Calculated properties

* product complex of the gas-phase ligand exchange Co(acac)2 + Si2H6 → CoH(acac) + CH3C(O)CHC(CH3)OSiH2SiH3, quartet; acac: acetylacetonate: ωB97X-D3(BJ) separation of the silicon and oxygen atoms between which the reaction forms a bond 1.70 Å, Si–O Mayer BO (bond made in the reaction) 0.99
* 4H-SiC in No. 186, beryllium–fluorine complex (Be_Si–F_i), 4H polytype, charge 0, spin 1/2, on the hexagonal site of Si, about Cs symmetry, nucleus: C with 3 Si at 1.84 to 1.85 Å, with the most spin: PBEsol on HSE06 geometries ¹³C Fermi contact term a 52.9 MHz, ¹³C anisotropic hyperfine parameter b (A∥ = a + 2b) 51.5 MHz, N↑ − N↓ in the atom's Voronoi cell 0.550 electrons
* HfO2 in its antipolar Pbca polymorph with 12.5% of the cation sites occupied by Y, 3.12% O vacancies for compensation and a layered dopant arrangement filling adjacent cation planes in turn normal to the polar phase's c direction, Hf28Y4O62 supercell, zero stress: r2SCAN+rVV10 shortest lattice parameter of the pseudocubic cell 5.042 Å, middle pseudocubic lattice parameter 5.100 Å, longest pseudocubic lattice constant 5.220 Å
* gaseous RuO3F, name: fluorotrioxoruthenium: binary-encounter-Bethe (BEB) theory on G0W0 levels//ωB97X-D3(BJ) (remark: not checked against measurements) electron collisional ionisation rate coefficient in a Maxwellian plasma with kT_e = 2 eV 7e-17 m³/s, electron collisional ionisation rate coefficient in a Maxwellian plasma with kT_e = 3 eV 8.4e-16 m³/s, electron collisional ionisation rate coefficient in a Maxwellian plasma with kT_e = 5 eV 7.5e-15 m³/s, electron collisional ionisation rate coefficient in a Maxwellian plasma with kT_e = 10 eV 5e-14 m³/s
* Al on C(111) diamond fully capped with H (one per top C atom), single-adatom limit: transition-state theory on HSE06//r2SCAN+rVV10 (remark: the same calculation in r2SCAN+rVV10 missed its lab check on barriers; a lower point lies beside this saddle; the prefactor is assumed, and may be tenfold off; only a scale, as the barrier is under 3 kT) rate constant k_hop(25 °C) per path, easiest direction 6.2e+12 s⁻¹, rate constant k_hop(100 °C) per path, easiest direction 7.8e+12 s⁻¹, rate constant k_hop(250 °C) per path, easiest direction 1.1e+13 s⁻¹, rate constant k_hop(400 °C) per path, easiest direction 1.4e+13 s⁻¹
* a-In–Ga–Zn–O with cation ratio In:Ga:Zn = 4:1:1, In atom (neighbours O at 2.04, 2.06, 2.11, 2.22 and 2.23 Å; nearest metal Ga at 3.09 Å; 3.73 Å from the defect) at an O vacancy with one H 2.9 Å away (charge 0; as H on metal; the missing O was bonded to 3 In and 1 Zn; the metals nearest to the vacant site are In at 2.1 Å, In at 2.2 Å, Zn at 2.3 Å, In at 2.3 Å and In at 3.6 Å): HSE06 on r2SCAN geometries (remark: a learned potential made the glass; it may ionize in a larger cell; this form is never the stable one in HSE06) s-orbital spin population in the atom's PAW sphere 0.009 electrons, on-site p spin magnetisation within the PAW radius 0.005 electrons, atomic d spin population ρ_d within the PAW radius 0.001 electrons
* In-Ga-O in the amorphous phase (In:Ga at. ratio 1:1), O atom (bonded to 3 In; 2.50 Å from the defect) at an O vacancy holding one H (charge -1; as H on metal; the missing O was bonded to 3 In and 1 Ga; nearest metals Ga at 1.7 Å, In at 2.0 Å, In at 2.4 Å, In at 2.7 Å and In at 2.9 Å): LAK on r2SCAN geometries (remark: such values missed their lab check; a learned potential made the glass; the structure isn't a minimum in HSE06; it may ionize in a larger cell; metals trap two of the electrons, and in HSE06 such forms are almost never as stable as charge +1) electric quadrupole coupling constant C_Q of the O-17 nucleus 4.97 MHz
* the aqueous cleavage of the Si-N bond of Si(NHSiH3)2F-NHSiH3 (a cluster model of silicon nitride) by HF with H3O⁺, 3 further explicit waters, etchant at 1 mol/L, its parts already together, associative path: PBE0-D3(BJ)/SMD//B3LYP-D4 (remark: this method missed its lab check; in ωB97M-V/SMD it lies below a neighboring minimum, so is no barrier from that side) free energy of the hydrogen-transfer transition state TS2 with respect to the isolated reactants at 25 °C -12.4 kJ/mol
* reaction TaH(NH3)Cp2* → TaHCp2* + NH3* on N-terminated ε-TaN(10-11): rev-vdW-DF2 (remark: this method puts whole depositions too far uphill; an adsorbate's ring lies on the surface, and has nearly left its metal) reaction energy for separately adsorbed reactants and products -1.53 eV
* c-Si, gallium–iron complex (Ga_Si–Fe_i), net spin moment: 4 μB for charge +1, 3 μB for charge 0: HISS (remark: the carrier changes its orbital on the way; from an extrapolated curve; such barriers missed their lab check, and real ones can be far lower) classical electron capture barrier at charge +1 from the configuration coordinate diagram 2.19 eV, classical hole trapping barrier from configuration-coordinate potential energy curves, defect charge 0 before capture 0.25 eV
* Ga-Zn-O in the amorphous phase (Ga:Zn at. ratio 1:2), O atom (bonded to 1 Ga and 2 Zn; 2.96 Å from the defect) at interstitial H (charge -1; as a hydroxyl; nearest metals Zn at 2.5 Å, Zn at 2.6 Å, Ga at 2.7 Å, Zn at 2.7 Å and Ga at 2.7 Å): r²SCAN (remark: such values missed their lab check; a learned potential made the glass; metals trap two of the electrons, and in HSE06 such forms are almost never as stable as charge +1; includes a lasting rearrangement of the glass) electric quadrupole coupling constant C_Q of the O-17 nucleus -3.75 MHz, asymmetry parameter of the nuclear quadrupole interaction 0.87
* SiBr2I2 adsorbed on Mo/Si-terminated tetragonal MoSi2(110): r2SCAN+rVV10//rev-vdW-DF2 (remark: the same calculation in rev-vdW-DF2 missed its lab check on binding energies) Gibbs free energy change on adsorption (harmonic) at 200 °C and 10 Pa -1.47 eV, Gibbs free energy change on adsorption (harmonic) at 300 °C and 10 Pa -1.20 eV, Gibbs free energy change on adsorption (harmonic) at 400 °C and 10 Pa -0.93 eV